Calculated properties

Crystal & Symmetry & System & Functional & E$_{g}$ (r2SCAN starting point of G0W0) [eV] \\
\hline
MgMo$_{2}$O$_{4}$ (magnesium molybdenum oxide) & Fd$\bar{3}$m & start: r²SCAN & DFT (r²SCAN) & 1.49 \\
TaVO$_{4}$ (tantalum vanadium oxide) & I4$_{1}$md & start: r²SCAN & DFT (r²SCAN) & 0.53 \\
rhombohedral BiFeO3 & R3c & start: r²SCAN & DFT (r²SCAN) & 1.88 \\
copper metavanadate (CuV$_{2}$O$_{6}$) & P$\bar{1}$ & start: r²SCAN & DFT (r²SCAN) & 1.36 \\